SnLiP [R-3m] | HSE06 (remark: without scattering by electrons; metallic, and in good metals electrons carry most of the heat; the lattice part leaves out scattering by electrons, so may be too high) | lattice thermal conductivity along a at 300 K by the Boltzmann equation in HSE06: 3.94 W/(m K) | lattice thermal conductivity along b at 300 K by the Boltzmann equation in HSE06: 3.94 W/(m K) | lattice thermal conductivity along c at 300 K by the Boltzmann equation in HSE06: 2.66 W/(m K) | mean lattice thermal conductivity with one isotope of each element at 300 K by the Boltzmann equation in HSE06: 3.59 W/(m K) | lattice thermal conductivity in its best direction at 300 K by the Boltzmann equation in HSE06: 3.94 W/(m K)
silver indium sulfide [Pna21] | HSE06 | lattice thermal conductivity along a at 300 K by the Boltzmann equation in HSE06: 1.36 W/(m K) | lattice thermal conductivity along b at 300 K by the Boltzmann equation in HSE06: 1.50 W/(m K) | lattice thermal conductivity along c at 300 K by the Boltzmann equation in HSE06: 1.64 W/(m K) | free path beyond which half of the heat is carried at 300 K by the Boltzmann equation in HSE06: 71.4 nm | mean lattice thermal conductivity with one isotope of each element at 300 K by the Boltzmann equation in HSE06: 1.51 W/(m K) | share of the heat-carrying phonons' scattering that is by four-phonon collisions at 300 K by the Boltzmann equation in HSE06: 27.7 %
cobalt sulfarsenide [Pmn21] | HSE06 | lattice thermal conductivity along a at 300 K by the Boltzmann equation in HSE06: 59.15 W/(m K) | lattice thermal conductivity along b at 300 K by the Boltzmann equation in HSE06: 46.77 W/(m K) | lattice thermal conductivity along c at 300 K by the Boltzmann equation in HSE06: 53.46 W/(m K) | free path beyond which half of the heat is carried at 300 K by the Boltzmann equation in HSE06: 117.5 nm | mean lattice thermal conductivity with one isotope of each element at 300 K by the Boltzmann equation in HSE06: 53.65 W/(m K) | share of the heat-carrying phonons' scattering that is by four-phonon collisions at 300 K by the Boltzmann equation in HSE06: 2.9 %
MgZrN2 [R-3m] | HSE06 | lattice thermal conductivity along a at 300 K by the Boltzmann equation in HSE06: 19.39 W/(m K) | lattice thermal conductivity along b at 300 K by the Boltzmann equation in HSE06: 19.39 W/(m K) | lattice thermal conductivity along c at 300 K by the Boltzmann equation in HSE06: 10.94 W/(m K) | free path beyond which half of the heat is carried at 300 K by the Boltzmann equation in HSE06: 35.4 nm | mean lattice thermal conductivity with one isotope of each element at 300 K by the Boltzmann equation in HSE06: 17.15 W/(m K) | share of the heat-carrying phonons' scattering that is by four-phonon collisions at 300 K by the Boltzmann equation in HSE06: 5.9 %
Al4InCuS8 [R3m] | HSE06 | lattice thermal conductivity along a at 300 K by the Boltzmann equation in HSE06: 4.10 W/(m K) | lattice thermal conductivity along b at 300 K by the Boltzmann equation in HSE06: 4.10 W/(m K) | lattice thermal conductivity along c at 300 K by the Boltzmann equation in HSE06: 4.99 W/(m K) | free path beyond which half of the heat is carried at 300 K by the Boltzmann equation in HSE06: 84.3 nm | mean lattice thermal conductivity with one isotope of each element at 300 K by the Boltzmann equation in HSE06: 4.41 W/(m K) | share of the heat-carrying phonons' scattering that is by four-phonon collisions at 300 K by the Boltzmann equation in HSE06: 6.2 %
CaScO4B [Pnma] | HSE06 | lattice thermal conductivity along a at 300 K by the Boltzmann equation in HSE06: 2.42 W/(m K) | lattice thermal conductivity along b at 300 K by the Boltzmann equation in HSE06: 4.17 W/(m K) | lattice thermal conductivity along c at 300 K by the Boltzmann equation in HSE06: 2.92 W/(m K) | free path beyond which half of the heat is carried at 300 K by the Boltzmann equation in HSE06: 7.9 nm | mean lattice thermal conductivity with one isotope of each element at 300 K by the Boltzmann equation in HSE06: 3.28 W/(m K) | share of the heat-carrying phonons' scattering that is by four-phonon collisions at 300 K by the Boltzmann equation in HSE06: 14.1 %
Zn4SeS3 [R3m] | HSE06 | lattice thermal conductivity along a at 300 K by the Boltzmann equation in HSE06: 18.85 W/(m K) | lattice thermal conductivity along b at 300 K by the Boltzmann equation in HSE06: 18.85 W/(m K) | lattice thermal conductivity along c at 300 K by the Boltzmann equation in HSE06: 16.68 W/(m K) | free path beyond which half of the heat is carried at 300 K by the Boltzmann equation in HSE06: 242.8 nm | mean lattice thermal conductivity with one isotope of each element at 300 K by the Boltzmann equation in HSE06: 18.99 W/(m K) | share of the heat-carrying phonons' scattering that is by four-phonon collisions in HSE06 at 300 K: 14.5 %
ordered Mg0.8Hg0.2S [R3m] | HSE06 | lattice thermal conductivity along a at 300 K by the Boltzmann equation in HSE06: 10.86 W/(m K) | lattice thermal conductivity along b at 300 K by the Boltzmann equation in HSE06: 10.86 W/(m K) | lattice thermal conductivity along c at 300 K by the Boltzmann equation in HSE06: 1.58 W/(m K) | free path beyond which half of the heat is carried at 300 K by the Boltzmann equation in HSE06: 24.9 nm | mean lattice thermal conductivity with one isotope of each element at 300 K by the Boltzmann equation in HSE06: 8.09 W/(m K) | share of the heat-carrying phonons' scattering that is by four-phonon collisions at 300 K by the Boltzmann equation in HSE06: 18.2 %
EuGd2Te4 [P2/m] | HSE06 (remark: without scattering by spins) | lattice thermal conductivity along a at 300 K by the Boltzmann equation in HSE06: 2.59 W/(m K) | lattice thermal conductivity along b at 300 K by the Boltzmann equation in HSE06: 3.00 W/(m K) | lattice thermal conductivity along c at 300 K by the Boltzmann equation in HSE06: 2.05 W/(m K) | mean lattice thermal conductivity with one isotope of each element at 300 K by the Boltzmann equation in HSE06: 2.49 W/(m K) | lattice thermal conductivity in its best direction at 300 K by the Boltzmann equation in HSE06: 3.00 W/(m K)
Al5C3N [P63/mmc] | HSE06 | lattice thermal conductivity along a at 300 K by the Boltzmann equation in HSE06: 18.08 W/(m K) | lattice thermal conductivity along b at 300 K by the Boltzmann equation in HSE06: 18.08 W/(m K) | lattice thermal conductivity along c at 300 K by the Boltzmann equation in HSE06: 16.31 W/(m K) | free path beyond which half of the heat is carried at 300 K by the Boltzmann equation in HSE06: 32.7 nm | mean lattice thermal conductivity with one isotope of each element at 300 K by the Boltzmann equation in HSE06: 17.56 W/(m K) | share of the heat-carrying phonons' scattering that is by four-phonon collisions at 300 K by the Boltzmann equation in HSE06: 4.2 %
β-Sr2SiO4 [P21/c] | HSE06 | lattice thermal conductivity along a at 300 K by the Boltzmann equation in HSE06: 1.52 W/(m K) | lattice thermal conductivity along b at 300 K by the Boltzmann equation in HSE06: 2.04 W/(m K) | lattice thermal conductivity along c at 300 K by the Boltzmann equation in HSE06: 1.46 W/(m K) | free path beyond which half of the heat is carried at 300 K by the Boltzmann equation in HSE06: 12.6 nm | mean lattice thermal conductivity with one isotope of each element at 300 K by the Boltzmann equation in HSE06: 1.66 W/(m K) | share of the heat-carrying phonons' scattering that is by four-phonon collisions at 300 K by the Boltzmann equation in HSE06: 11.9 %
LiNiRhF6 [P42nm] | HSE06 (remark: without scattering by spins) | lattice thermal conductivity along a at 300 K by the Boltzmann equation in HSE06: 5.88 W/(m K) | lattice thermal conductivity along b at 300 K by the Boltzmann equation in HSE06: 5.88 W/(m K) | lattice thermal conductivity along c at 300 K by the Boltzmann equation in HSE06: 6.49 W/(m K) | mean lattice thermal conductivity with one isotope of each element at 300 K by the Boltzmann equation in HSE06: 6.12 W/(m K) | lattice thermal conductivity in its best direction at 300 K by the Boltzmann equation in HSE06: 6.49 W/(m K)
Ca4SiN4 [P21/c] | HSE06 | lattice thermal conductivity along a at 300 K by the Boltzmann equation in HSE06: 3.98 W/(m K) | lattice thermal conductivity along b at 300 K by the Boltzmann equation in HSE06: 3.05 W/(m K) | lattice thermal conductivity along c at 300 K by the Boltzmann equation in HSE06: 2.83 W/(m K) | free path beyond which half of the heat is carried at 300 K by the Boltzmann equation in HSE06: 33.1 nm | mean lattice thermal conductivity with one isotope of each element at 300 K by the Boltzmann equation in HSE06: 3.38 W/(m K) | share of the heat-carrying phonons' scattering that is by four-phonon collisions at 300 K by the Boltzmann equation in HSE06: 7.4 %
Bi8Te3 [R-3m] | HSE06+D3 (remark: without scattering by electrons, k-mesh untested; metallic, and in good metals electrons carry most of the heat; the lattice part leaves out scattering by electrons, so may be too high) | lattice thermal conductivity along a at 300 K by the Boltzmann equation in HSE06: 2.91 W/(m K) | lattice thermal conductivity along b at 300 K by the Boltzmann equation in HSE06: 2.91 W/(m K) | lattice thermal conductivity along c at 300 K by the Boltzmann equation in HSE06: 2.65 W/(m K) | lattice thermal conductivity in its best direction at 300 K by the Boltzmann equation in HSE06: 2.91 W/(m K) | mean lattice thermal conductivity with one isotope of each element at 300 K by the Boltzmann equation in HSE06: 2.83 W/(m K)
cadmium orthovanadate [C2/m] | HSE06 | lattice thermal conductivity along a at 300 K by the Boltzmann equation in HSE06: 2.89 W/(m K) | lattice thermal conductivity along b at 300 K by the Boltzmann equation in HSE06: 2.13 W/(m K) | lattice thermal conductivity along c at 300 K by the Boltzmann equation in HSE06: 2.44 W/(m K) | free path beyond which half of the heat is carried at 300 K by the Boltzmann equation in HSE06: 13.6 nm | mean lattice thermal conductivity with one isotope of each element at 300 K by the Boltzmann equation in HSE06: 2.50 W/(m K) | share of the heat-carrying phonons' scattering that is by four-phonon collisions at 300 K by the Boltzmann equation in HSE06: 14.2 %
γ-magnesium orthogermanate | HSE06 | lattice thermal conductivity along a at 300 K by the Boltzmann equation in HSE06: 31.18 W/(m K) | lattice thermal conductivity along b at 300 K by the Boltzmann equation in HSE06: 31.18 W/(m K) | lattice thermal conductivity along c at 300 K by the Boltzmann equation in HSE06: 31.18 W/(m K) | free path beyond which half of the heat is carried at 300 K by the Boltzmann equation in HSE06: 110.5 nm | mean lattice thermal conductivity with one isotope of each element at 300 K by the Boltzmann equation in HSE06: 32.39 W/(m K) | share of the heat-carrying phonons' scattering that is by four-phonon collisions at 300 K by the Boltzmann equation in HSE06: 2.6 %